β-phase Ga2O3 (C2/m) at a doping level of 3.2×10²¹ cm⁻³ (Mn substituting for 8.33% of the Ga atoms), dopants: neutral and periodic, site neighbors: 6 O, lattice: undoped r2SCAN, site symmetry: m, SOC: off | r²SCAN (remark: not checked against measurements; another form is close in energy, and other methods may prefer it) | theoretical mean energy of the second-lowest majority-spin impurity band in the gap (above the valence band edge) 2.70 eV | theoretical bottom of the second-lowest majority-spin impurity band in the gap (above the valence band edge) 2.49 eV | theoretical top of the second-lowest majority-spin impurity band in the gap (above the valence band edge) 2.80 eV | filling of the second-lowest majority-spin impurity band in the gap 0.0 % | share on Mn of the second-lowest majority-spin impurity band in the gap 65 % | share on Mn's neighbors of the second-lowest majority-spin impurity band in the gap 27 %